Simulation summary

thermal ALD TaSi₂ film grown on the Si-terminated (10-12) face of TaSi₂ by pulsing Ta(C5H5)(CO)4 first and SiH₃Cl second, doses: 10 Pa for 2 s then 100 Pa for 10 s, with 5 s purges | a mean-field microkinetic model on optB88-vdW//rev-vdW-DF2 (worse than guessing on published processes) (remark: this model missed its lab check; the model has no sink for the precursor's carbon, so any that stays limits growth; saturation is unsure, as dense layers rebuild the surface; no growth of TaSi2, with solid SiC favoured; that may be false, as this functional puts deposition too far uphill) | net Si GPC at 400 °C: 0.00 atoms/nm² | net Ta GPC at 400 °C: 0.00 atoms/nm²
thermal ALD of TiSi on Si-terminated TiSi(210) (axes b < c < a) from TiBr4, then SiHCl3, then H2, doses: 10 Pa for 2 s then 100 Pa for 10 s then 100 Pa for 10 s, with 5 s purges | a mean-field microkinetic model on optB88-vdW//rev-vdW-DF2 (worse than guessing on published processes) (remark: this model missed its lab check; no growth of TiSi, with solid TiCl3 favoured; that may be false, as this functional puts deposition too far uphill) | net Si GPC at 200 °C: 0.00 atoms/nm² | net Ti GPC at 200 °C: 0.00 atoms/nm²
thermal ALD of TiSi2 on Si-terminated C54-TiSi2(111) from TiCpCl3, then SiH2I2, doses: 10 Pa for 2 s then 100 Pa for 10 s, with 5 s purges | a mean-field microkinetic model on r²SCAN+rVV10//rev-vdW-DF2 (worse than guessing on published processes) (remark: this model missed its lab check; the model has no sink for the precursor's carbon, so any that stays limits growth; saturation is unsure, as dense layers rebuild the surface; no growth of TiSi2, with solid SiC favoured; that may be false, as this functional puts deposition too far uphill) | net Si GPC at 100 °C: 0.00 atoms/nm² | net Ti GPC at 100 °C: 0.00 atoms/nm² | net Si GPC at 200 °C: 0.00 atoms/nm² | net Ti GPC at 200 °C: 0.00 atoms/nm² | net Si GPC at 300 °C: 0.00 atoms/nm² | net Ti GPC at 300 °C: 0.00 atoms/nm²
thermal ALD cycle WCl₆ → purge → SiH₃Cl → purge for WSi₂ on Si-terminated WSi₂(112) of the tetragonal phase, doses: 10 Pa for 2 s then 100 Pa for 10 s, with 5 s purges | a mean-field microkinetic model on RPBE//rev-vdW-DF2 (worse than guessing on published processes) (remark: this model missed its lab check; some by-products' volatility is assumed; saturation is unsure, as dense layers rebuild the surface; no growth of WSi2; that may be false, as this functional puts deposition too far uphill) | net Si GPC at 200 °C: 0.00 atoms/nm² | net W GPC at 200 °C: 0.00 atoms/nm² | net Si GPC at 300 °C: -0.19 atoms/nm² | net W GPC at 300 °C: -0.094 atoms/nm²